Computed values

Q: What does embedded-cluster CASCI(3,5) on r²SCAN orbitals give for Mo3+-doped Cs2KInBr6 compressed to 3 GPa?
A: The ⁴A_2 → ²E transition energy is 1.212 eV, the ⁴T_2 absorption energy is 2.589 eV, the ΔE_Stokes of ⁴T_2 is 0.446 eV and the E_em is 1.212 eV.

Q: What does our DFT code and PySCF (cRPA) give for Cr3+-doped K2NaAlF6 compressed to 4 GPa?
A: The ⁴A_2 → ²E transition energy is 1.549 eV, the ΔE_Stokes of ⁴T_2 is 0.255 eV and the E_em is 1.549 eV.

Q: What does our DFT code and PySCF (periodic CASCI) give for the Mn(IV) impurity center in a K2SiF6 host under 8 GPa of applied pressure?
A: The ⁴A_2 → ²E transition energy is 1.809 eV, the ΔE_Stokes of ⁴T_2 is 0.402 eV and the E_em is 1.809 eV.

Task: estimate the VASP and PySCF (embedded CASSCF) result for Cr3+-doped Rb2NaAlF6 compressed to 8 GPa.
Answer: ⁴A_2 → ²E transition energy 2.440 eV, ΔE_Stokes of ⁴T_2 0.281 eV and E_em 1.701 eV

Q: What does our DFT code and PySCF (periodic CASCI) give for Mo³⁺:K2NaAlBr6?
A: The ⁴A_2 → ²E transition energy is 1.149 eV, the ΔE_Stokes of ⁴T_2 is 0.481 eV and the E_em is 1.149 eV.

Q: What does embedded-cluster CASCI(3,5) on r²SCAN orbitals give for Cr3+-doped Cs2KAlBr6 compressed to 1 GPa?
A: The ⁴A_2 → ²E transition energy is 1.679 eV, the ΔE_Stokes of ⁴T_2 is 0.259 eV and the E_em is 1.044 eV.

Task: estimate the embedded-cluster CASCI(3,5) on r²SCAN orbitals result for Cs2NaGaF6:Cr³⁺.
Answer: ⁴A_2 → ²E transition energy 1.958 eV, ΔE_Stokes of ⁴T_2 0.357 eV and E_em 1.355 eV

Q: What does our DFT code and PySCF (periodic CASCI) give for Mo3+-doped Cs2NaInBr6 compressed to 1 GPa?
A: The ⁴A_2 → ²E transition energy is 1.123 eV, the ⁴T_2 absorption energy is 2.321 eV, the ΔE_Stokes of ⁴T_2 is 0.483 eV and the E_em is 1.123 eV.